First-principles data

VGa [Cmcm] (under biaxial strain of +1.5% in the (001) plane, other dimensions fixed) was studied in DFT-LDA, where its electronic density of states near the Fermi level (within about 0.2 eV) equals 0.619 states/eV per atom, its mean Fermi velocity ⟨vF⟩ equals 2.646 10⁵ m/s, its strain-induced change in total energy equals 6.839 meV per atom and its avg. in-plane stress (+ = tension) equals 5.210 GPa.